Simulation summary

CaGa4O7 (space group C2/c), (100) surface, ending in half a plane of CaO over 2 O, from the bulk band edges
functional: DFT-HSE06
valence band maximum below the vacuum level: 7.17 eV

Ca3Ga2Si3O12 garnet, (110) facet, top layer half a layer of Ga2O2, then O, 2 O, CaSi, 2 O, CaSi, 2 O, CaSi, 2 O, O, Ga2O2 and O, from the bulk band edges
functional: DFT-r2SCAN
valence band maximum below the vacuum level: 7.27 eV

orthorhombic Ga3Al2P3S3 (space group No. 25), (010) facet, top layer S, then Al, from the bulk band edges
functional: DFT-HSE06
valence band maximum below the vacuum level: 7.07 eV

orthorhombic K2CdPb (space group No. 63), (001) facet, top layer Cd, then K2Pb, from the bulk band edges
functional: DFT-r2SCAN
valence band maximum below the vacuum level: 3.26 eV

NiCr2S4 (space group C2/m), (20-1) surface, ending in S over Cr, from the bulk band edges
functional: DFT-r2SCAN
valence band maximum below the vacuum level: 5.66 eV

cubic RbY3F10 (space group No. 225), (110) facet, top layer F (out of 5 F), then 2 F, 2 Y, 4 F (out of 5 F) and Rb2Y2F6, from the bulk band edges
functional: DFT-r2SCAN
valence band maximum below the vacuum level: 7.93 eV

ternary skutterudite Rh2Ge3Se3, (01-12) facet, top layer Ge, then Ge2Se2, from the bulk band edges
functional: DFT-r2SCAN
valence band maximum below the vacuum level: 4.57 eV

rhombohedral MgPdF6 (space group No. 148), (01-12) facet, top layer F, then 2 F, from the bulk band edges
functional: DFT-HSE06
valence band maximum below the vacuum level: 11.08 eV

orthorhombic BaMg2O3 (space group No. 71), (001) facet, top layer Mg, then O, from the bulk band edges
functional: DFT-HSE06
valence band maximum below the vacuum level: 5.04 eV

trigonal ordered Mg0.5Hg0.5S (space group No. 156), (11-20) facet, top layer MgHgS2, then MgHgS2, from the bulk band edges
functional: DFT-r2SCAN
valence band maximum below the vacuum level: 5.91 eV

rhombohedral MnSiF6 (manganese fluorosilicate) (space group No. 148), (01-12) facet, top layer F, then 2 F, from the bulk band edges
functional: r²SCAN+U
valence band maximum below the vacuum level: 8.44 eV

CdZnO2 (space group Pna21), (110) surface, ending in ZnO over ZnO, from the bulk band edges
functional: DFT-HSE06
valence band maximum below the vacuum level: 7.15 eV